{"formula": "CH3NC(CH3)NCH2* on Ru(10-15)", "xc": "rev-vdW-DF2", "remark": "this method missed its lab check on binding energies", "G_ads (harmonic), 10 Pa, 200 °C [eV]": -2.29, "G_ads (harmonic), 10 Pa, 300 °C [eV]": -1.99, "G_ads (harmonic), 10 Pa, 400 °C [eV]": -1.70}
{"formula": "CHCOH adsorbed on Cu(111)", "xc": "rev-vdW-DF2", "remark": "this method missed its lab check on binding energies", "G_ads (harmonic), 10 Pa, 200 °C [eV]": -0.60, "G_ads (harmonic), 10 Pa, 300 °C [eV]": -0.33, "G_ads (harmonic), 10 Pa, 400 °C [eV]": -0.06}